Ir (Fm-3m), vacancy-mediated jump of one Mo solute atom into an adjacent vacant Ir site, hop length 2.72 Å, hop vector (0, 0.5, 0.5) in units of the lattice vectors a, b, c; PBEsol + a wind-force scattering model (remark: the same calculation in r2SCAN missed its lab check; not relaxed in its magnetic state; its sign is often wrong in transition metals); electromigration wind-force coefficient K, Z*_wind × ρ, with j parallel to the jump vector (negative = force in the direction of electron flow): 186 μΩ·cm
W (Im-3m), vacancy-mediated jump of one Ta solute atom into an adjacent vacant W site, hop length 2.74 Å, hop vector (0.5, 0.5, 0.5) in units of the lattice vectors a, b, c; r2SCAN + a wind-force scattering model (remark: this method missed its lab check; its sign is often wrong in transition metals); electromigration wind-force coefficient K, Z*_wind × ρ, with j parallel to the jump vector (negative = force in the direction of electron flow): 45 μΩ·cm
Al3Pd2 (P-3m1), migration of a lattice Pd atom into a neighboring V_Pd site, hop length 4.22 Å, hop vector (1, 1, 0) in units of the lattice vectors a, b, c; r2SCAN + a wind-force scattering model (remark: this method missed its lab check; its sign is often wrong in transition metals; the jump passes through an intermediate minimum); electromigration wind-force coefficient K, Z*_wind × ρ, with j parallel to the jump vector (negative = force in the direction of electron flow): -281 μΩ·cm
AlPt (P2_13), migration of a lattice Pt atom into a neighboring V_Pt site, hop length 3.02 Å, hop vector (0.19, -0.31, 0.5) in units of the lattice vectors a, b, c; RPBE + a wind-force scattering model (remark: the same calculation in r2SCAN missed its lab check; its sign is often wrong in transition metals); electromigration wind-force coefficient K, Z*_wind × ρ, with j parallel to the jump vector (negative = force in the direction of electron flow): -402 μΩ·cm